Calculated properties

wurtzite-derived orthorhombic ZnSnN2 [Pna21]
functional: r2SCAN meta-GGA
heat of formation: -0.09 eV atom⁻¹